Computed values

Q: What does transition-state theory on r2SCAN+rVV10 give for the reaction Mo(CO)6 → Mo(CO)6* (between the inhibitors) at a full inhibitor layer of butylamine (bound by BuNH2 → C4H10N* + ½ H2; 5.9 per nm²), less one molecule per cell, on Mo (110), bare (1.54 nm² cell, gas at 10 Pa) (remark: not checked against measurements; from a constrained structure, not a true saddle; its electronic state is in doubt; the top may be a constrained point on the way into the layer; with estimated vibrations)?
A: The log10 of the net rate per site in s⁻¹ at 150 °C, for this reaction in the absence of competing ones is -14.7, the log10 of the net rate per site in s⁻¹ at 250 °C, for this reaction in the absence of competing ones is -12.5 and the log10 of the net rate per site in s⁻¹ at 350 °C, for this reaction in the absence of competing ones is -11.0.

Q: What does PBEsol + transition-state theory with r2SCAN vibrations give for Al–vacancy pair on the Y sublattice in YAl₂ in Fd3̄m (remark: the same calculation in r2SCAN missed its lab check on diffusion in compounds)?
A: The lg D of the migrating defect, D in cm² s⁻¹, 300 °C is -14.3.

Task: estimate the PBEsol on HSE06 geometries result for boron at the aluminum position in w-AlN (charge +1, spin 1/2, about Cs symmetry, nucleus: N with 4 Al at 1.88 to 1.91 Å, 2.91 Å from the atom with the most spin, mean of 2 alike).
Answer: isotropic ¹⁴N hfcc 2.19 MHz, b(¹⁴N) in A∥ = a + 2b 2.92 MHz, quadrupolar coupling constant C_Q for nitrogen-14 0.21 MHz and local spin population from Voronoi analysis 0.055 electrons

Q: What does HISS give for absorbed moisture (a single H2O, molecular or as two -OH groups) in amorphous indium-gallium-zinc oxide with a metal atom ratio of 3:2:1 (at a site beside a void where it rests at charge 0 as two hydroxyls, with O bonded to In at 2.11 Å, In at 2.14 Å, and O bonded to Zn at 1.99 Å, In at 2.06 Å, Fermi level at the conduction band minimum, against water vapour) (remark: a learned potential made the glass; not checked against measurements, and a related check on crystals missed; without dispersion; one site in one model)?
A: The formation energy in charge state 0 is -1.01 eV.

Task: estimate the harmonic transition-state theory on optB88-vdW//rev-vdW-DF2 result for SiCl₂(ads) → SiCl(ads) + Cl(ads) on the W(110) surface (remark: the same calculation in rev-vdW-DF2 missed its lab check on barriers; further bonds break past the saddle).
Answer: log10 of the forward rate coefficient in s⁻¹ at 200 °C 12.4, log10 of the forward rate coefficient in s⁻¹ at 300 °C 12.5, log10 of the forward rate coefficient in s⁻¹ at 400 °C 12.5, base-10 logarithm of the per-site reverse rate constant in s⁻¹ at 300 °C and unit coverages 1.5 and log10 of the probability of reaction per surface impingement from the gas at 300 °C 0.0

Task: estimate the scalar-relativistic PBE0 result for an isolated pair of neutral Li and Ir atoms (lowest electronic state found, classical scattering by the repulsive part of the potential, by centre-of-mass energy) (remark: not checked against measurements).
Answer: diffusion cross-section Q⁽¹⁾ at E = 100 eV 2.05 Å², diffusion cross-section Q⁽¹⁾ at E = 300 eV 1.14 Å², diffusion cross-section Q⁽¹⁾ at E = 1000 eV 0.527 Å² and diffusion cross-section Q⁽¹⁾ at E = 3000 eV 0.224 Å²

Task: estimate the ωB97M-V//ωB97X-D3(BJ) result for dissociative electron attachment to gas-phase TaCl₄(OAc) yielding TaCl₃(OAc)⁻ + Cl (remark: not checked against measurements; a ground state's spin is unsure).
Answer: thermochemical threshold E_th(0 K) 2.19 eV

Q: What does rev-vdW-DF2 give for an adlayer of dmap on Si-terminated NiSi2(111) (1.15 nm² cell, dmap: 1-dimethylamino-2-propoxide)?
A: The work function at a coverage of 0.9 per nm² is 3.58 eV, the Bader net charge per adsorbed species (mean) at 0.9/nm² is -0.79 e, the work function at a coverage of 1.7 per nm² is 2.92 eV, the Bader net charge per adsorbed species (mean) at 1.7/nm² is -0.82 e, the work function at a coverage of 2.6 per nm² is 3.02 eV and the Bader net charge per adsorbed species (mean) at 2.6/nm² is -0.83 e.

Task: estimate the detailed balance with unit sticking on RPBE//rev-vdW-DF2 result for the Al(CH₃)Cl₂/Rh(211) adsorption system (remark: the same calculation in rev-vdW-DF2 missed its lab check on binding energies; some starts fell apart, so it may be short-lived).
Answer: lg(k_des/s⁻¹) at T = 200 °C 3.9, lg(k_des/s⁻¹) at T = 300 °C 6.3 and lg(k_des/s⁻¹) at T = 400 °C 7.9

Task: estimate the r²SCAN result for a nitrogen–silicon defect pair (N_O–Si_Hf) in monoclinic HfO₂ in P2₁/c (charge -1, at a 4-fold site of O, C1 symmetry, local vibrational mode: the 2nd highest of 2) (remark: its lab check passed, but had no case like this; may lie within the host's longitudinal optical band).
Answer: harmonic wavenumber 841 cm^-1, harmonic vibrational frequency with silicon-30 substituted for the defect's silicon-28 atom 838 cm^-1 and harmonic vibrational frequency with the defect's ¹⁴N replaced by ¹⁵N 835 cm^-1

Q: What does ωB97M-V//PBE0-D3(BJ) give for the gas-phase reaction La(acac)3 → La(acac)2 + acac (acac: acetylacetonato) (remark: not checked against measurements)?
A: The DH_298 (bond dissociation enthalpy) is 499.3 kJ mol⁻¹, the free energy change ΔG for the reaction at 298 K, 1 bar is 440 kJ mol⁻¹, the free energy change ΔG for the reaction at 500 K, 1 bar is 396 kJ mol⁻¹ and the free energy change ΔG for the reaction at 700 K, 1 bar is 351 kJ mol⁻¹.

Task: estimate the HSE06 result for nitrogen at the oxygen position in low quartz (SiO₂) (charge +1, spin 1, about C1 symmetry, nucleus: Si with 3 O at 1.58 to 1.59 Å and 1 N at 1.81 Å, 1.81 Å from the atom with the most spin) (remark: HSE06, which gave the structure, may spread the hole too far; the isotropic part lacks core polarization).
Answer: isotropic hyperfine constant a(²⁹Si) 21.5 MHz and axial component b of the ²⁹Si hyperfine tensor (A∥ = a + 2b) -0.44 MHz